At the PBE+D3(BJ) level, Al2AsPS4Se4 in P-4 (superlattice with 2/2 periodicity) (remark: doubtful) shows a conduction-band effective mass of 1.08 mₑ. According to revPBE, CuInMnNi in P4/nmm (superlattice with 1/1 periodicity) has a mean density of states in a window of roughly ±0.4 eV centred on EF of 0.550 states/eV per atom, a spin polarisation of the electronic states near the Fermi level of -28.73 % and a maximum site-projected spin moment of 3.437 μB. At the PBE level, a two-dimensional (2D) nanosheet of HfSTe (bilayer, parallel stacking, S above a hollow site) shows a mean density of states in a window of roughly ±0.2 eV centred on EF of 0.315 states/eV per atom. At the PBE+D3(BJ) level, a sheet of Zn2PBr shows a heat of formation of -0.3 eV/atom. At the PBE level, AlGaIn2N4 in I-4 (superlattice with 1/1 periodicity) shows an atomic volume of 13 Å^3/atom. According to HSE06@PBE, a two-dimensional (2D) nanosheet of gallium telluride (bilayer, 180° twist, Te on top of Ga) has a valence band maximum below the vacuum level of 5.1 eV. At the PBE+D3(BJ) level, a two-dimensional (2D) nanosheet of platinum ditelluride (double layer, interlayer rotation 180°, Te–Te eclipsed across the interface) shows a calculated E_gap of 0.3 eV. According to PBE+D3(BJ), a sheet of NbS2 (two layers, turned 180°, S over S) has a work function φ of 6.1 eV.